## WMoSe4 in P-6m2, neutral Se interstitial, 24-atom cell
GFN1-xTB (tight binding) results
computed E_gap (HOMO-LUMO): 0.000 eV